DFT results

crystal  space group  functional  energy of formation [eV/atom]
K2Se2S  Cmc2_1  r²SCAN  -0.93
rubidium tin iodide (RbSnI3)  P2_13  r2SCAN+rVV10  -0.95
Co7Ni  Im-3m  r²SCAN  0.01
orthorhombic antiperovskite Ca3GeO  Pnma  PBE  -1.56
BeCrCl4  P4_2/mcm  r2SCAN+rVV10  -1.51
Zn2Mn3OsO8  R-3m  r²SCAN  -1.68
Ni2Ta7C4S6  R-3m  r2SCAN+rVV10  -0.89
Rb3Ta3O6(BO3)2  P-62m  PBE  -2.61
Cs5Mn6Sb4As2  I4/mmm  PBE  -0.21
NaZnAlN2  P4_2/m  r2SCANh  -0.51
Ca2BN2(N3)  C2/m  r²SCAN  -0.84
CrAl2  I4/mmm  r²SCAN  -0.13
HfMnP  Pnma  PBE  -1.00
MnPtCl6  R-3  r²SCAN  -0.94
Sr2CaZnSn2  Pmc2_1  HSE06  -0.60
NaAl3P2S2  P-4m2  r²SCAN  -1.04